Formula & Symmetry & System & Theory & Result \\
\hline
SnSi$_{4}$C & Imm2 & - & HSE06 & theoretical band gap 0.00 eV \\
Na$_{2}$LiSbS$_{4}$ & P$\bar{4}$2m & - & TM & volume 35.3 Å³ per atom \\
Ca$_{2}$PI & P$\bar{3}$m1 & - & HSE03 & theoretical band gap 1.91 eV \\
Ba$_{4}$ZnAl & P4/mmm & - & r²SCAN & formation energy -0.14 eV per atom \\
TaRh$_{2}$Al & Fm$\bar{3}$m & - & HSE06 & formation energy -0.88 eV per atom \\
B4 magnesium selenide & - & - & PET-OMat-S (machine-learned potential) & mean lattice thermal conductivity at 300 K 18.55 W/(m K); lattice thermal conductivity across the c axis at 300 K 18.02 W/(m K); lattice thermal conductivity along the c axis at 300 K 19.61 W/(m K); mean lattice thermal conductivity at 300 K with a single isotope of each element 19.96 W/(m K) \\
Zr$_{2}$AgAl & P4/mmm & uniaxial [110] strain of +1% & LDA & theoretical band gap 0.00 eV \\
Hf$_{3}$ZrRh$_{2}$ & P4/mmm & - & r²SCAN & resistivity from phonons at 300 K (in the basal plane) 28.89 μΩ cm; resistivity from phonons at 300 K (along c) 65.41 μΩ cm; electron-phonon coupling constant λ 0.535; electrons' mean free path at 300 K 4.149 nm \\
Ge4SSeTe2 & R3m & (0001) biaxial strain, ε = -0.5% & r²SCAN & volume 25.0 Å³ per atom \\
Ta2V3 & Fmmm & at 8 GPa & GAM & density of states within about 0.2 eV of the Fermi level 1.472 states/eV per atom \\
Mg$_{4}$SeTe$_{3}$ & Pm & - & r2SCANh & theoretical band gap 3.19 eV \\
Bi$_{2}$Sb$_{4}$O$_{8}$Se & P$\bar{1}$ & lattice parameters set to Bi$_{2}$Sb$_{4}$O$_{8}$S values & PBEsol & lowest optical phonon at the zone centre (negative if imaginary) 64.32 cm⁻¹ \\